ZrTi2N (zirconium titanium nitride) [P63/mmc], (10-13) surface by r2SCAN → surface energy σ 1.9 J m⁻²
AgCu2AsTe4(112) slab [I-4] by r2SCAN+rVV10 → surface energy σ 0.4 J m⁻²
HfMn3Pd12 [P4/mmm], (100) surface by r2SCAN → surface energy σ 1.8 J m⁻²
Hf2Ti2N3 [C2/m], (001) surface by r2SCAN → surface energy σ 2.2 J m⁻²
SrB2O4(001) slab [Pbcn] by r2SCAN+rVV10 → surface energy σ 0.5 J m⁻²
cubic TlI(321) slab by r2SCAN → surface energy σ 0.1 J m⁻²
In3S [R-3m], (11-23) surface by r2SCAN+rVV10 → surface energy σ 0.5 J m⁻²
Sr-In compound SrIn2 [P63/mmc], (20-23) surface by r2SCAN+rVV10 → surface energy σ 0.9 J m⁻²
CaCd3Se4 [P-43m], (100) surface by r2SCAN+rVV10 → surface energy σ 0.6 J m⁻²
Ni2Se3 (nickel selenide) [P-31c], (10-13) surface by r2SCAN+rVV10 → surface energy σ 0.7 J m⁻²
Ti3ZnO [Cmcm], (001) surface by r2SCAN → surface energy σ 2.0 J m⁻²
Hf2ZrN4 (hafnium zirconium nitride) [Pnma], (201) surface by r2SCAN+rVV10 → surface energy σ 1.8 J m⁻²
SrY2Se4 (strontium yttrium selenide) [Pnma], (001) surface by r2SCAN+rVV10 → surface energy σ 0.7 J m⁻²
NbBr2Cl2(010) slab [Immm] by r2SCAN+rVV10 → surface energy σ 0.1 J m⁻²
mullite-type Bi2Ga2Al2O9(021) slab by r2SCAN → surface energy σ 1.1 J m⁻²
W3Al2Si4 (tungsten aluminum silicide) [C2], (001) surface by r2SCAN → surface energy σ 2.2 J m⁻²
Ti3N2 (titanium nitride) [Immm], (130) surface by r2SCAN → surface energy σ 1.8 J m⁻²
TaNb2B2 [P4/mbm], (301) surface by r2SCAN → surface energy σ 3.4 J m⁻²
Fe8Co2Si (iron cobalt silicide) [C2/m], (100) surface by r2SCAN → surface energy σ 2.7 J m⁻²
Hf4NbN5 [I4/m], (001) surface by r2SCAN → surface energy σ 1.6 J m⁻²
Cu2SiTe3(100) slab [Cc] by r2SCAN (remark: may be polar) → surface energy σ 0.4 J m⁻²
Li2NiMn(PO4)2(010) slab [P21/m] by r2SCAN+U → surface energy σ 0.8 J m⁻²
LiTl3Mo2O8 [P63mc], (11-20) surface by r2SCAN → surface energy σ 0.3 J m⁻²
PbSb2O6-type SrSb2O6 [P-31m], (0001) surface by r2SCAN → surface energy σ 0.9 J m⁻²